Relaxed structures from a DFT study of N on O's site next to Y on Al's site in Al2O3 (R-3c)

They can include metastable forms and reference structures, such as a clean host or a free molecule. Learned potentials proposed many of the starting structures, and made any amorphous part.

A periodic cell (Al75NO113Y, charge -1), relaxed in r2SCAN:
190
Lattice="4.7594 10.9914 -4.332 7.1392 -9.6175 -4.332 -11.8986 -1.3739 -4.332" pbc="T T T"
O -0.725 -1.466 -11.912
O 1.656 0.115 -11.896
O -0.928 1.382 -11.899
Al 0.001 0.01 -11.073
Al 0 -2.739 -10.586
Al -2.377 1.373 -10.592
Al 2.38 1.373 -10.591
O -4.01 -1.271 -9.751
O 5.493 -1.251 -9.751
O 3.301 -0.007 -9.754
O 5.498 1.261 -9.763
O -1.657 2.855 -9.758
O -3.831 4.112 -9.751
O -1.667 -5.383 -9.737
O -3.849 -4.096 -9.709
O 0.915 -4.122 -9.742
O -1.647 -2.853 -9.741
O 3.083 -2.848 -9.749
O 0.723 -1.255 -9.743
O -1.458 0.003 -9.744
O -4.024 1.26 -9.75
O 0.732 1.274 -9.73
O 3.105 2.86 -9.735
O 0.924 4.123 -9.731
O -1.656 5.39 -9.75
Al -4.758 -5.496 -8.899
Al -0.017 -5.503 -8.915
Al -2.374 -1.378 -8.904
Al 2.373 -1.369 -8.904
Al 7.149 -1.371 -8.901
Al -4.763 2.739 -8.902
Al 4.755 2.726 -8.916
Al -0.016 2.76 -8.91
Al -2.375 6.875 -8.905
Al -4.758 -8.239 -8.434
Al -2.385 -4.129 -8.421
Al 2.365 -4.126 -8.418
Al -4.761 -0.012 -8.423
Al -0.002 0.001 -8.425
Al 4.768 -0.023 -8.437
Al 9.528 0.008 -8.424
Al -2.403 4.124 -8.435
Al 2.381 4.119 -8.419
Al -4.758 8.259 -8.419
O -0.918 -9.615 -7.57
O -3.108 -8.353 -7.565
O -5.49 -6.76 -7.563
O -0.728 -6.756 -7.563
O -3.302 -5.49 -7.556
O 1.451 -5.496 -7.57
O -5.488 -4.237 -7.568
O -0.735 -4.236 -7.576
O 4.001 -4.231 -7.566
O -3.102 -2.639 -7.571
O 1.638 -2.642 -7.579
O 6.388 -2.614 -7.571
O -5.66 -1.392 -7.582
O -0.923 -1.371 -7.584
O 3.833 -1.389 -7.591
O 8.6 -1.359 -7.579
O -3.112 -0.118 -7.584
O 1.649 -0.127 -7.591
O 6.418 -0.114 -7.587
O -5.483 1.48 -7.582
O -0.748 1.483 -7.589
O 4.053 1.455 -7.638
O 8.797 1.486 -7.584
O -3.307 2.743 -7.585
O 6.232 2.735 -7.586
O -5.454 4.023 -7.576
O -0.765 4.007 -7.631
O 8.785 4.009 -7.583
O -7.852 5.646 -7.563
O -3.118 5.619 -7.59
O -5.672 6.889 -7.567
O -0.93 6.881 -7.586
O -3.107 8.143 -7.58
O -7.941 2.828 -7.505
O 1.474 2.764 -7.52
O 4.016 4.015 -7.531
O 1.657 5.589 -7.526
Al -7.133 -6.879 -6.742
Al -2.381 -6.87 -6.739
Al 2.376 -6.871 -6.74
Al -4.753 -2.753 -6.739
Al -0.013 -2.752 -6.743
Al 4.746 -2.752 -6.732
Al 9.515 -2.742 -6.725
Al 2.414 1.306 -6.727
Al -7.143 1.387 -6.729
Al -2.409 1.363 -6.738
Al 7.166 1.351 -6.739
Al -4.756 5.508 -6.733
Al -0.069 5.5 -6.744
Al 4.789 5.548 -6.737
Al -2.376 9.63 -6.744
Al 2.382 -9.616 -6.26
Al -4.762 -5.498 -6.251
Al -0.001 -5.498 -6.257
Al 4.761 -5.502 -6.253
Al -7.128 -1.373 -6.257
Al -2.381 -1.376 -6.258
Al 2.368 -1.417 -6.251
Al -9.55 2.713 -6.31
Al -0.072 2.703 -6.277
Al 4.84 2.702 -6.291
Al -4.762 2.752 -6.25
Al -2.414 6.901 -6.254
Al 2.382 6.945 -6.273
Al 7.179 6.882 -6.255
Al 7.137 -1.378 -6.248
O 3.294 2.337 -5.473
O 0.394 4.252 -5.465
O 3.106 -8.134 -5.412
O 0.912 -6.875 -5.4
O 5.672 -6.871 -5.412
O -1.65 -5.612 -5.4
O 3.104 -5.616 -5.411
O 7.851 -5.597 -5.366
O -8.771 -3.996 -5.415
O -4.024 -4.019 -5.396
O 0.731 -4.013 -5.42
O 5.485 -4.01 -5.405
O 3.3 -2.774 -5.414
O -6.208 -2.747 -5.411
O -1.463 -2.747 -5.428
O -8.786 -1.479 -5.411
O -4.025 -1.49 -5.41
O 0.713 -1.494 -5.421
O 5.487 -1.493 -5.41
O 3.096 -0.002 -5.395
O -6.397 0.104 -5.408
O -1.657 0.107 -5.421
O 5.73 1.336 -5.426
O -8.558 1.384 -5.373
O -3.852 1.363 -5.419
O 0.916 1.359 -5.446
O -6.38 2.636 -5.38
O -1.702 2.62 -5.421
O -4.038 4.239 -5.41
O 5.487 4.233 -5.418
O -1.551 5.565 -5.396
O 3.469 5.771 -5.44
O 0.728 6.758 -5.415
O 5.587 6.804 -5.394
O 3.118 8.405 -5.419
O 0.922 9.622 -5.418
Y 2.367 4.073 -4.84
Al 4.764 -8.235 -4.576
Al -2.364 -4.118 -4.576
Al 2.377 -4.131 -4.572
Al -9.52 0.018 -4.586
Al -4.763 -0.003 -4.574
Al -0.002 0.009 -4.572
Al 4.753 -0.012 -4.576
Al -2.394 4.135 -4.57
Al 4.773 8.255 -4.573
Al 2.382 -6.873 -4.095
Al 4.764 -2.754 -4.086
Al -4.757 -2.745 -4.093
Al 0.011 -2.731 -4.102
Al -7.138 1.377 -4.086
Al -2.388 1.377 -4.09
Al -0.057 5.514 -4.056
Al 4.807 5.548 -4.06
Al 2.385 1.336 -4.005
O 1.661 -5.385 -3.252
O -0.91 -4.094 -3.292
O 1.662 -2.863 -3.257
O -5.484 -1.265 -3.251
O -0.736 -1.264 -3.254
O -3.308 0.003 -3.252
O -3.127 2.855 -3.25
O 3.844 -4.129 -3.245
O -3.106 -2.848 -3.248
O 4.042 -1.281 -3.233
O 1.443 -0.052 -3.244
O -0.752 1.244 -3.248
O 4.079 1.226 -3.235
O -5.49 1.259 -3.239
N 1.678 2.801 -3.184
O -0.974 4.136 -3.233
O 1.569 5.475 -3.189
Al 2.386 -1.384 -2.402
Al -2.372 -1.346 -2.407
Al 0.033 2.745 -2.437
Al 0.005 0.008 -1.918
O 0.929 -1.37 -1.076
O -1.655 -0.097 -1.085
O 0.702 1.453 -1.019
